Mg4HfZrO8 in C2/m, No. 12, neutral Hf antisite on the Mg site (Hf_Mg) (6-fold site), 28-atom host supercell by rev-vdW-DF2 (remark: doubtful: the moment doesn't fit the electron count, so bands are partly filled on this k-mesh) => computed maximum bandgap in the neighbourhood of the Fermi energy 3.383 eV, computed electronic gap between occupied and empty levels 0.000 eV